MgSbO2Cl (P21/m, #11) by r2SCAN+rVV10 → energy above the convex hull 12 meV per atom, E_coh 4.36 eV/atom, density ρ 4.43 g cm⁻³, energy of formation including the spin-orbit interaction -2.024 eV/atom
Y2MgSb4 (P-4m2) by r2SCAN+rVV10 → compression modulus 60 GPa